Simulation summary

tetragonal zircon BiVO4 [I41/amd], Re substituting for Bi, 1 in 6 by HSE06 -> theoretical maximum gap around the Fermi energy 1.144 eV, theoretical highest occupied to lowest unoccupied eigenvalue gap 0.720 eV, total spin magnetic moment of the cell 2 Bohr magnetons, highest spin moment of any atom 1.922 Bohr magnetons